{"formula": "calcium bismuth oxide CaBi2O4", "sg": "Fdd2, #43", "case": "(010)-oriented surface, thickness t = 8.9 Å", "xc": "r2SCAN", "remark": "doubtful: it includes the strain energy of another functional's geometry", "surface formation energy [J/m^2]": 0.49}
{"formula": "VB2F8", "sg": "C2/m, #12", "case": "oxygen incorporated on the fluorine sublattice (site 3 of 3), 6.25% O doping", "xc": "rMS-RPBEl", "net magnetic moment of the simulation cell (spin only) [μ_B]": 5, "maximum spin magnetic moment on a single atom [μ_B]": 2.734}
{"formula": "silver tantalum sulfide AgTaS3", "sg": "Cmcm, #63", "xc": "PET-OMAD-S (machine-learned potential)", "E_form [eV/atom]": -0.75}
{"formula": "vanadium sulfide VS2", "sg": "R3m, #160", "xc": "r2SCAN+D3(BJ)", "net magnetic moment μ [Bohr magnetons per atom]": 0.32}
{"formula": "molybdenum chromium carbide Mo3CrC4", "sg": "Imm2, #44", "case": "(100)-oriented surface, thickness t = 5.7 Å", "xc": "r2SCAN", "calculated E_gap [eV]": 0.00}
{"formula": "LiSr4Fe3O12", "sg": "Im-3m", "case": "neutral O interstitial, 40-atom cell", "xc": "r2SCAN", "remark": "doubtful", "net magnetic moment of the simulation cell (spin only) [μ_B]": 20.39}
{"formula": "β-TaLi3O4", "case": "phosphorus incorporated on the oxygen sublattice (site 4 of 4), 1-in-16 replacement", "xc": "HSE06", "remark": "doubtful: it includes the strain energy of another functional's geometry", "ΔE_sub [eV]": 7.47}
{"formula": "barium nickel fluoride Ba2NiF6", "case": "film with its surfaces parallel to the (0001) planes, ~9 Å thick, indexed on the ordered crystal's axes", "xc": "PBEsol", "VBM depth below vacuum [eV]": 3.91}
{"formula": "intermetallic Mg3Zr4", "sg": "P63/m, #176", "case": "neutral vacant magnesium site, 28 atoms per supercell", "xc": "optB88-vdW", "DOS within ~0.4 eV of EF [states/eV per atom]": 0.982}
{"formula": "intermetallic Y4AgAl3", "case": "film with its surfaces parallel to the (110) planes, thickness: approx. 10 Å", "xc": "PBEsol", "unit-cell parameter a [Å]": 5.020, "b lattice parameter [Å]": 14.48, "⟨dNN⟩ [Å]": 3.016, "height difference Δz between the highest and lowest atoms [Å]": 7.966}
{"formula": "intermetallic SrAg3Ga", "sg": "I4mm, #107", "xc": "MACE-MPA-0 (machine-learned potential)", "remark": "doubtful: it relaxed to a cell whose proportions differ from the given one's by over 8%", "lowest zone-center optical phonon frequency (negative if imaginary) [cm-1]": 39.62}
{"formula": "inverse perovskite PbYb3O", "case": "scandium incorporated on the ytterbium sublattice, 8.33% Sc doping", "xc": "r2SCAN", "remark": "doubtful", "unit-cell parameter a [Å]": 4.755, "average distance from the dopant site to its 2 nearest neighbors [Å]": 2.237, "lattice volume change on a per-atom basis [%]": -2.082}
{"formula": "PtSbSe", "sg": "P3m1, #156", "case": "molybdenum incorporated on the antimony sublattice, 1-in-9 replacement", "xc": "PBEsol", "DOS within ~0.4 eV of EF [states/eV per atom]": 0.381}
{"formula": "intermetallic WPtAu(100) slab", "sg": "P4/nmm, #129", "case": "thickness t = 6.9 Å", "xc": "PBEsol", "calculated E_gap [eV]": 0.00}
{"formula": "TlNa2PO4", "sg": "I-42m, #121", "case": "fluorine incorporated on the oxygen sublattice, 1-in-16 replacement", "xc": "SevenNet-l3i5 (machine-learned potential)", "ΔE_sub [eV]": -0.11}
{"formula": "intermetallic Hf2TaIr5", "sg": "Pbam, #55", "xc": "HSE06", "remark": "doubtful: it includes the strain energy of another functional's geometry", "mixing energy relative to Hf3Ir5 and Ta3Ir5 in the Pbam structure [meV per atom]": -30.63}
{"formula": "stannite-type ZnCu2GeTe4", "xc": "PET-MAD-S 1.6 (machine-learned potential)", "cell volume per atom [Å^3/atom]": 27.3}
{"formula": "ZrRh5P", "sg": "P4/mmm", "case": "neutral Rh vacancy (12-fold site), 28-atom cell", "xc": "r2SCAN+SOC", "DOS within ~0.4 eV of EF [states/eV per atom]": 0.754}
{"formula": "intermetallic LaAg4Zn8", "sg": "C2/m, #12", "case": "neutral vacant zinc site (site 4 of 4), 26-atom supercell, elemental reference states", "xc": "HSE06", "remark": "doubtful: it includes the strain energy of another functional's geometry", "formation energy E_f [eV]": 0.53}
{"formula": "wurtz-stannite Cu2MgSiS4", "case": "calcium incorporated on the magnesium sublattice, 1-in-4 replacement", "xc": "r2SCANh", "calculated width of the largest electronic gap close to EF [eV]": 2.989, "calculated E_gap (HOMO-LUMO) [eV]": 2.989, "measured": "undoped Cu2MgSiS4 (orthorhombic, Pmn21): band gap = 3.2 eV"}
{"formula": "CoAg", "sg": "P-3m1", "case": "Fe substituting for Co (3-fold site), 6.25% Fe", "xc": "r2SCAN+rVV10", "DOS within ~0.4 eV of EF [states/eV per atom]": 0.612, "maximum spin magnetic moment on a single atom [μ_B]": 3.100}
{"formula": "cesium gold arsenide Cs2AuAs", "sg": "Cmcm, #63", "case": "neutral vacant gold site, 32 atoms per supercell", "xc": "HSE06", "remark": "doubtful", "net magnetic moment of the simulation cell (spin only) [μ_B]": 1}
{"formula": "scandium bismuth ruthenium oxide ScBiRu2O6", "sg": "R3, #146", "case": "neutral interstitial oxygen, 30 atoms per supercell", "xc": "BEEF-vdW", "remark": "doubtful: the average over energy may be far from the value at the Fermi level itself, and can even change the other way", "DOS within ~0.4 eV of EF [states/eV per atom]": 0.641}
{"formula": "ordered MoCoGe0.25Si0.75", "sg": "C2, #5", "xc": "HSE06", "DOS within ~0.4 eV of EF [states/eV per atom]": 0.367}